Formula, Case, Functional, Remark, Result
amorphous In-Ga-Zn oxide (In:Ga:Zn = 4:2:3), "O atom (bonded to 3 In and 1 Zn at 1.99 to 2.28 Å), defect-free, quenched sample 4", r2SCAN, such values missed their lab check; a learned potential made the glass, ¹⁷O NMR quadrupolar coupling parameter C_Q 2.10 MHz; EFG tensor asymmetry 0.71
amorphous HfO2 film surface with an areal OH density of 6.7/nm², "reaction [C6H6N]* + HfCp2Cl2 → Cl* + [C6H6N]Hf(C5H5)2Cl (HfCp2Cl2 = dichlorobis(cyclopentadienyl)hafnium) at a full inhibitor layer of aniline (bound by aniline + OH* → C6H6N* + H2O; 4.2 per nm²), less one molecule per cell,, 10 Pa gas pressure, 1.19 nm² cell", transition-state theory on r²SCAN+rVV10, not checked against measurements; one patch of a glass that a learned potential made; with estimated vibrations, "Arrhenius activation energy for desorption of the gaseous product at 250 °C 1.23 eV; log₁₀ of the Arrhenius prefactor for desorption of the gaseous reaction product, in s⁻¹, at 250 °C 17.9; lg(k_des/s⁻¹) for gaseous product desorption, T = 250 °C 6.0"
a-BN with sp² hybridization, "one NH3 molecule, most favorable site in one cell, center to nearest glass atom 2.02 Å before insertion, shortest contact after insertion 1.62 Å for N–B", rev-vdW-DF2 on r²SCAN+rVV10 geometries, "not checked against measurements; the glass is a bond-switching model; for the intact gas, which may also react with the glass", "solution energy E_sol (gas-phase reference, negative = bound) -1.54 eV"
an isolated pair of neutral Sr and Re atoms, "lowest electronic state found, relative to the separate atoms", scalar-relativistic ωB97M-V, "not checked against measurements; lacks spin-orbit coupling, which matters here", interaction potential at an internuclear distance of 1.1 Å 144.6 eV; interaction potential at an internuclear distance of 1.2 Å 92.44 eV; interaction potential at an internuclear distance of 1.3 Å 59.71 eV; interaction potential at an internuclear distance of 1.4 Å 38.29 eV; interaction potential at an internuclear distance of 1.5 Å 24.47 eV; interaction potential at an internuclear distance of 1.6 Å 15.63 eV
N out-diffusion at the Cu(111) surface, "2.0 N atoms/nm², from the most stable subsurface site within 2.15 Å of the surface to the most stable surface site", RPBE + harmonic transition-state theory on rescaled rev-vdW-DF2 geometries and vibrations, -, lg(k/s⁻¹) at 200 °C 10.7; lg(k/s⁻¹) at 300 °C 11.1; lg(k/s⁻¹) at 400 °C 11.4
gas-phase dissociation BH(NMe2)2⁺ → BH(NMe2)⁺ + NMe2, -, ωB97M-V//ωB97X-D3(BJ), not checked against measurements, energy of dissociation at 0 K 3.39 eV
rutile TiO2 supercell (8 formula units) with 1 Al substituting for Ti and 1 F for O, "(110) epilayer, -2% biaxial strain, most stable atomic arrangement identified, sp. gr. Cm, ideal rutile crystal axes chosen so that a ≤ b", LDA, the same calculation in PBEsol on the r2SCAN+rVV10 structure missed its lab check, high-frequency dielectric constant along a 6.23; bb component of the electronic dielectric tensor 6.23; optical-frequency dielectric constant for E ∥ c 7.22
clean monoclinic ZrO2(-111) surface, "reaction Zr* + 2 BF3(g) → [2 B in Zr's place, with 2 F adsorbed]* + ZrF4(g) at a top Zr atom (originally bonded to 6 O), surface unit cell of 1.33 nm²", ωB97M-V//r²SCAN+rVV10, not checked against measurements, ΔE_rxn of the conversion -2.20 eV